When KRb5Ag2Br4 (space group C2/m) (-2.25% uniaxial strain along [100]) is calculated with hybrid DFT (HSE06) (remark: doubtful), the direction-averaged hole mass mh (harmonic mean) is 1.326 mₑ.
We ran SCAN on HgS2Zn (space group No. 156) (at 2 GPa) and found that its direction-averaged hole mass mh (harmonic mean) is 0.287 mₑ.
When Ga2O7Si2 (space group No. 12) (uniaxial strain ε = -2.4% along [001]) is calculated with DFT (r2SCAN), the direction-averaged hole mass mh (harmonic mean) is 1.572 mₑ, the elastic strain energy is 4.989 meV atom⁻¹ and the uniaxial stress (tension positive) is -6.087 GPa.
When CCuNS (space group No. 186) (-4.5% [11-20] uniaxial strain, lateral dimensions fixed) is calculated with DFT (r2SCAN), the direction-averaged hole mass mh (harmonic mean) is 0.825 mₑ, the elastic strain energy is 7.292 meV atom⁻¹ and the uniaxial stress (tension positive) is -2.845 GPa.